Computed values

Within r2SCAN+rVV10, (Mg, Nb) co-doped monoclinic ZrO<sub>2</sub> (P21/c) with 3.12% Mg and 6.25% Nb on the cation sites (stress-free, one quasi-random Zr29Nb2MgO64 cell) is found to have an average transverse effective charge Z*<sub>T</sub> of Nb of 6.28 e, an average transverse effective charge Z*<sub>T</sub> of Zr of 5.32 e, an average transverse effective charge Z*<sub>T</sub> of Mg of 2.41 e and an average transverse effective charge Z*<sub>T</sub> of O of -2.64 e. Within r2SCAN+rVV10, tetragonal P42/nmc ZrO<sub>2</sub> with Nb substituting 6.25% of the cation sites and N substituting 3.12% of the anion sites (stress-free, one quasi-random Zr30Nb2O62N2 cell) is found to have an average transverse effective charge Z*<sub>T</sub> of Nb of 5.90 e, an average transverse effective charge Z*<sub>T</sub> of Zr of 5.48 e, an average transverse effective charge Z*<sub>T</sub> of O of -2.74 e and an average transverse effective charge Z*<sub>T</sub> of N of -3.17 e.